Computed values

Calculations on a 2D sheet of Ta3WSe8 (Cm) (1 layer thick) with HISS yield a density of states within about 0.2 eV of the Fermi level of 0.310 states/eV per atom.
Calculations on Lu substituting for Sr in SrZnF4 (C2/c) (1 in 4) with DFT-LDA (remark: doubtful) yield a net spin moment of the cell of 0.000 μB and a largest spin moment on one atom of 0.000 μB.